We ran r2SCAN on an extra Au atom in amorphous HfO2 (charge 0, mean over cells' lowest sites) (remark: not checked against measurements; a learned potential made the glass) and found that its solution energy (against bulk Au) is 2.84 eV and its solution energy (against a free Au atom) is -0.59 eV.